When a Zn self-interstitial ($\mathrm{Zn_{i}}$) in ZnRhF$_5$ (space group C2/c, no. 15) is calculated with r²SCAN with HSE06 band edges (remark: further charges may be stable), the transition level above valence band (+2/+1) is 1.90 eV and the transition level below conduction band (+2/+1) is 1.33 eV.